HSE06-D3//r2SCAN+rVV10 predicts that MeOH adsorbed on α-cristobalite SiO2(101) with 4.9 Si-CH3 per nm² (molecular adsorption, coverage 0.61 nm⁻²) (remark: not checked against measurements) has an energy of adsorption, negative when adsorption is favorable of -0.35 eV.